Calculations on an O atom (bonded to Mo; accepting an H bond from N; one of 2 alike) of intact adsorbed MoO2Cl2 on aminated m-HfO₂(001) surface with bridging NH₂ and bridging OH coverages of 3.8 and 3.8 nm⁻², respectively (adsorbed at an areal density of 0.95/nm²) with r2SCAN on r2SCAN+rVV10 geometries (remark: the surface is metastable, as it has a lower form) yield a ground-state QTAIM charge of O of -0.84 e, a net Bader charge of the core-ionized oxygen atom, core-hole charge included of -0.57 e, a core-hole-induced increase in the adsorbate's Bader electron count (overestimates CT) of 0.26 and a range of initial-state O 1s core-level shifts among like atoms (max − min) of 0.14 eV.
Calculations on Ag on Zn's site next to Sn on Zn's site in wurtzite ZnO in P63mc (charge +1, atom: O with 2 Zn at 1.94 Å, 1 Sn at 2.11 Å and 1 Ag at 2.28 Å, 2.1 Å from the defect) with r2SCAN yield an O Bader charge q (ground state) of -1.26 e and an O Bader charge variation ΔQ with respect to the perfect lattice of 0.01 e.
With r2SCAN, we obtain for the gallium–copper complex (Ga_{Si}–Cuᵢ) in low quartz (silicon dioxide) (defect charge of 0) a Bader effective charge of an individual O atom at a distance of 3.4 Å from the defect center of -1.63 e, a Bader effective charge of an individual Si atom at a distance of 3.5 Å from the defect center of 3.25 e, a Bader effective charge of an individual O atom at a distance of 3.6 Å from the defect center of -1.64 e, a Bader effective charge of an individual O atom at a distance of 3.7 Å from the defect center of -1.63 e, a Bader effective charge of an individual Si atom at a distance of 3.8 Å from the defect center of 3.25 e and a Bader effective charge of an individual Si atom at a distance of 4.0 Å from the defect center of 3.26 e.
With r2SCAN, we obtain for Mg on Zr's site next to a vacancy of O in monoclinic ZrO2 in P21/c (charge -2, on the O site with 4 Zr at 2.15 to 2.27 Å) (remark: the vacancy's electrons may be shared out unevenly) a Bader effective charge of an individual O atom at a distance of 3.0 Å from the defect center of -1.32 e, a Bader effective charge of an individual Zr atom at a distance of 3.0 Å from the defect center of 2.30 e, a 2-atom average of the O net atomic charge (Bader) at 3.1 Å from the defect center of -1.33 e, a Bader effective charge of an individual O atom at a distance of 3.2 Å from the defect center of -1.33 e, a Bader effective charge of an individual Zr atom at a distance of 3.3 Å from the defect center of 2.65 e and a Bader effective charge of an individual O atom at a distance of 3.4 Å from the defect center of -1.38 e.
Calculations on the hafnium–hafnium complex (HfY–HfY) in bixbyite yttrium(III) oxide (net charge 0, at the Y lattice position having 6 O atoms 2.25 to 2.33 Å away) with r2SCAN yield a Bader effective charge of an individual O atom at a distance of 1.3 Å from the defect center of -1.40 e, a 2-atom average of the O net atomic charge (Bader) at 2.6 Å from the defect center of -1.44 e, a Bader effective charge of an individual O atom at a distance of 2.7 Å from the defect center of -1.44 e, a 2-atom average of the O net atomic charge (Bader) at 2.8 Å from the defect center of -1.45 e, a Bader effective charge of an individual Y atom at a distance of 2.9 Å from the defect center of 2.21 e and a 2-atom average of the O net atomic charge (Bader) at 3.1 Å from the defect center of -1.46 e.
Calculations on the germanium–germanium complex (GeLa–GeLa) in hexagonal lanthanum(III) oxide (defect charge of 0) with r2SCAN yield a Bader effective charge of an individual O atom at a distance of 4.3 Å from the defect center of -1.39 e, a Bader effective charge of an individual O atom at a distance of 4.4 Å from the defect center of -1.40 e, a Bader effective charge of an individual O atom at a distance of 4.5 Å from the defect center of -1.40 e, a Bader effective charge of an individual O atom at a distance of 4.9 Å from the defect center of -1.37 e and a Bader effective charge of an individual La atom at a distance of 5.0 Å from the defect center of 2.10 e.
Calculations on a surface O atom (bonded to H and Al, and to Zr of the adsorbate; 0.1 Å below the adsorbate-free surface's top heavy atom) beside the adsorbed product of the step O-H* + ZrCp(NMe2)3 → O-Zr(C5H5)(NMe2)2* + HNMe2 on hydroxylated α-Al₂O₃(0001) surface with 5.1 terminal and 5.1 bridging OH groups per nm² (adsorbed at an areal density of 0.73/nm²) with r2SCAN on r2SCAN+rVV10 geometries (remark: the product may have lower forms) yield a ground-state QTAIM charge of O of -1.42 e and a net Bader charge of the core-ionized oxygen atom, core-hole charge included of -0.87 e.
Calculations on the magnesium–scandium complex (MgHf–ScHf) in HZO in Pc, monoclinic (defect with net charge -1 in the polar orthorhombic polymorph, (001) planes occupied alternately by hafnium and zirconium) with r2SCAN yield a Bader effective charge of an individual O atom at a distance of 2.9 Å from the defect center of -1.32 e, a 2-atom average of the O net atomic charge (Bader) at 3.0 Å from the defect center of -1.38 e, a Bader effective charge of an individual O atom at a distance of 3.1 Å from the defect center of -1.33 e, a Bader effective charge of an individual O atom at a distance of 3.8 Å from the defect center of -1.37 e, a 2-atom average of the O net atomic charge (Bader) at 4.0 Å from the defect center of -1.35 e and a Bader effective charge of an individual O atom at a distance of 4.1 Å from the defect center of -1.33 e.
With r2SCAN on r2SCAN+rVV10 geometries, we obtain for a surface O atom (bonded to Ga, and to Mo of the adsorbate; 1.1 Å above the adsorbate-free surface's top heavy atom) beside reacted MoO2Cl2 (split into ClMoO2 (on Ga and O) and Cl (on Ga)) on bare β-Ga2O3(010) (coverage 0.73 per nm²) (remark: the surface is metastable, as it has a lower form; other products may be lower) a ground-state QTAIM charge of O of -1.08 e and a net Bader charge of the core-ionized oxygen atom, core-hole charge included of -0.69 e.